First-principles data

formula, symmetry, theory, remark, energy relative to the composition-weighted average of In₃N₂ and Hf₃N₂ in their R3̄m forms [meV per atom]
Hf₂InN₂, "P2/m, no. 10", rVV10, doubtful: the cell and its end members may not have kept one structure, -173.3